Simulation summary

compound	symmetry	case	theory	density of electronic states g(E) within roughly 0.4 eV on either side of the Fermi level [states/eV per atom]
TiCu2Al	Fm-3m	Ga substituting for Ti, 12.5% Ga	LDA	0.409
rutile-type RuO2	-	-	rev-vdW-DF2	0.680
cubic Co6NbTi	Fm-3m, cubic	Hf substitutional on Ti, 1 out of 4	LDA	1.300
tetragonal ordered Ir3Sn0.5Ge0.5	I-42m, tetragonal	-	r²SCAN	0.638